Calculated properties

formula; space group; case; method; remark; substitution energy E_sub [eV]
TaWMo2Se8; #187; Bi replacing Mo (BiMo), 1 out of 6; LDA; doubtful: it includes the strain energy of another functional's geometry; 4.5